First-principles data

A Zn atom (bonded to 4 O; 3.42 Å from the defect) at an O vacancy with one H 2.4 Å away (charge -1; as H on metal; the missing O was bonded to 1 In and 3 Zn; the metals nearest to the vacant site are In at 1.7 Å, Zn at 1.8 Å, Zn at 2.0 Å, Zn at 2.3 Å and In at 3.3 Å) in In-Zn-O in the amorphous phase (In:Zn at. ratio 1:3) was studied in HSE06 on r²SCAN geometries (remark: such values missed their lab check; a learned potential made the glass; it may ionize in a larger cell; metals trap two of the electrons, and in HSE06 such forms are almost never as stable as charge +1; the sign means little, as η is near 1), where its C_Q(⁶⁷Zn) equals -10.2 MHz. A Zn atom (bonded to 4 O; 3.78 Å from the defect) at an O vacancy (charge 0; the missing O was bonded to 2 Ga and 2 Zn; nearest metals Ga at 1.5 Å, Zn at 1.6 Å, Zn at 2.3 Å, Ga at 2.7 Å and Ga at 3.5 Å) in a-In–Ga–Zn–O with cation ratio In:Ga:Zn = 1:3:6 was studied in LAK on r²SCAN geometries (remark: such values missed their lab check; a learned potential made the glass), where its C_Q(⁶⁷Zn) equals -14.2 MHz. A Zn atom (bonded to 4 O; 3.82 Å from the defect) at an O vacancy holding one H (charge +1; as H on metal; the missing O was bonded to 1 In and 2 Zn; nearest metals Zn at 1.9 Å, In at 1.9 Å, Zn at 2.4 Å, In at 3.4 Å and In at 3.5 Å) in In-Zn-O in the amorphous phase (In:Zn at. ratio 2:1) was studied in r2SCAN (remark: such values missed their lab check; a learned potential made the glass), where its C_Q(⁶⁷Zn) equals -22.2 MHz and its electric field gradient asymmetry parameter equals 0.17. Within r2SCAN, a Zn atom (bonded to 4 O; 2.82 Å from the defect) at interstitial H (charge -1; as a hydroxyl; nearest metals Zn at 2.3 Å, Zn at 2.3 Å, Zn at 2.5 Å, Zn at 2.6 Å and Zn at 2.8 Å) in a-In–Ga–Zn–O with cation ratio In:Ga:Zn = 2:1:3 (remark: such values missed their lab check; a learned potential made the glass; metals trap two of the electrons, and in HSE06 such forms are almost never as stable as charge +1; includes a lasting rearrangement of the glass) is found to have a C_Q(⁶⁷Zn) of 23.4 MHz and an electric field gradient asymmetry parameter of 0.27. A Zn atom (bonded to 4 O; 2.35 Å from the defect) at interstitial H (charge +1; as a hydroxyl; nearest metals Zn at 2.3 Å, Zn at 2.4 Å, Zn at 2.6 Å, In at 2.8 Å and Zn at 3.0 Å) in amorphous In-Ga-Zn oxide (In:Ga:Zn = 5:1:3) was studied in LAK on r²SCAN geometries (remark: such values missed their lab check; a learned potential made the glass; the sign means little, as η is near 1), where its C_Q(⁶⁷Zn) equals -22.2 MHz. Within r2SCAN, a Zn atom (neighbours O at 1.94, 1.99, 2.00 and 2.02 Å; nearest metal Zn at 3.04 Å; 2.17 Å from the defect) at an O vacancy (charge +2; the missing O was bonded to 2 Ga and 2 Zn; nearest metals Ga at 2.1 Å, Zn at 2.2 Å, Zn at 2.3 Å, Ga at 2.4 Å and In at 3.4 Å) in a-InGaZnO₄ cooled at a rate of 3 × 10¹² K/s (remark: such values missed their lab check; a learned potential made the glass) is found to have a C_Q(⁶⁷Zn) of 22.6 MHz and an electric field gradient asymmetry parameter of 0.26. A Zn atom (bonded to 4 O; 3.89 Å from the defect) at an O vacancy holding one H (charge -1; as H on metal; the missing O was bonded to 2 Ga and 1 Zn; nearest metals Ga at 1.4 Å, Ga at 1.8 Å, Zn at 2.8 Å, Ga at 3.2 Å and Ga at 3.3 Å) in Ga-Zn-O in the amorphous phase (Ga:Zn at. ratio 5:1) was studied in LAK on r²SCAN geometries (remark: such values missed their lab check; a learned potential made the glass; metals trap two of the electrons), where its C_Q(⁶⁷Zn) equals 40.3 MHz. A Zn atom (bonded to 4 O at 1.88 to 2.14 Å) in Ga-Zn-O in the amorphous phase (Ga:Zn at. ratio 2:1) (defect-free, quenched sample 6) was studied in r2SCAN (remark: such values missed their lab check; a learned potential made the glass; the sign means little, as η is near 1), where its C_Q(⁶⁷Zn) equals -26.8 MHz and its electric field gradient asymmetry parameter equals 1. Within HSE06 on r²SCAN geometries, a Zn atom (bonded to 4 O at 1.95 to 2.10 Å) in In-Zn-O in the amorphous phase (In:Zn at. ratio 1:5) (defect-free, quenched sample 6) (remark: such values missed their lab check; a learned potential made the glass; the sign means little, as η is near 1) is found to have a C_Q(⁶⁷Zn) of 16.9 MHz. A Zn atom (bonded to 4 O; 2.81 Å from the defect) at interstitial H (charge -1; as H on metal; nearest metals Zn at 1.6 Å, Zn at 1.7 Å, In at 2.8 Å, Zn at 2.8 Å and Zn at 3.3 Å) in amorphous In-Zn oxide (In:Zn = 1:2) was studied in LAK on r²SCAN geometries (remark: such values missed their lab check; a learned potential made the glass; usually not the lowest form at this charge), where its C_Q(⁶⁷Zn) equals -20.1 MHz. A Zn atom (bonded to 4 O; 3.62 Å from the defect) at an O vacancy (charge +2; the missing O was bonded to 1 In, 1 Ga and 1 Zn; nearest metals Ga at 2.2 Å, In at 2.5 Å, Zn at 2.6 Å, In at 3.1 Å and Ga at 3.5 Å) in a-In–Ga–Zn–O with cation ratio In:Ga:Zn = 3:2:1 was studied in HSE06 on r²SCAN geometries (remark: such values missed their lab check; a learned potential made the glass), where its C_Q(⁶⁷Zn) equals 25.4 MHz. A Zn atom (bonded to 4 O; 2.95 Å from the defect) at an O vacancy holding one H (charge +1; as H on metal; the missing O was bonded to 1 In and 2 Ga; nearest metals Ga at 1.8 Å, In at 2.3 Å, Zn at 2.8 Å, Zn at 2.8 Å and Zn at 3.1 Å) in amorphous In-Ga-Zn oxide (In:Ga:Zn = 1:2:1) was studied in HSE06 on r²SCAN geometries (remark: such values missed their lab check; a learned potential made the glass), where its C_Q(⁶⁷Zn) equals 18.3 MHz. A Zn atom (bonded to 4 O; 3.55 Å from the defect) at an O vacancy (charge +2; the missing O was bonded to 1 In, 1 Ga and 1 Zn; nearest metals Ga at 2.0 Å, Zn at 2.3 Å, In at 2.8 Å, Ga at 3.1 Å and Zn at 3.1 Å) in amorphous In-Ga-Zn oxide (In:Ga:Zn = 1:4:1) was studied in LAK on r²SCAN geometries (remark: such values missed their lab check; a learned potential made the glass; includes a lasting rearrangement of the glass; the sign means little, as η is near 1), where its C_Q(⁶⁷Zn) equals -20.4 MHz. Within LAK on r²SCAN geometries, a Zn atom (bonded to 4 O; 3.83 Å from the defect) at interstitial H (charge +1; as a hydroxyl; nearest metals Ga at 2.4 Å, Zn at 2.6 Å, Ga at 2.7 Å, Zn at 2.9 Å and Ga at 3.1 Å) in Ga-Zn-O in the amorphous phase (Ga:Zn at. ratio 1:1) (remark: such values missed their lab check; a learned potential made the glass) is found to have a C_Q(⁶⁷Zn) of 26.8 MHz. Within LAK on r²SCAN geometries, a Zn atom (neighbours O at 1.95, 2.08, 2.10 and 2.17 Å; H at 1.70 Å; nearest metal Ga at 2.82 Å; 1.7 Å from the defect) at an O vacancy with one H 2.9 Å away (charge -1; as H on metal; the missing O was bonded to 2 In, 1 Ga and 1 Zn; the metals nearest to the vacant site are In at 1.4 Å, Ga at 1.7 Å, In at 2.5 Å, Zn at 2.5 Å and In at 3.6 Å) in amorphous In-Ga-Zn oxide (In:Ga:Zn = 3:1:1) (remark: such values missed their lab check; a learned potential made the glass; metals trap two of the electrons, and in HSE06 such forms are almost never as stable as charge +1) is found to have a C_Q(⁶⁷Zn) of 27.9 MHz and an electric field gradient asymmetry parameter of 0.31. Within r2SCAN, a Zn atom (bonded to 4 O at 1.88 to 2.12 Å) in amorphous Ga-Zn oxide (Ga:Zn = 1:2) (defect-free, quenched sample 3) (remark: such values missed their lab check; a learned potential made the glass) is found to have a C_Q(⁶⁷Zn) of 29.4 MHz and an electric field gradient asymmetry parameter of 0.55.